Formula & Theory & Energy in the hcp hollow less that in the fcc hollow [eV] \\
\hline
isolated tungsten adatom on the (111) surface of platinum subjected to 3% tensile biaxial strain & PBEsol & 0.123 \\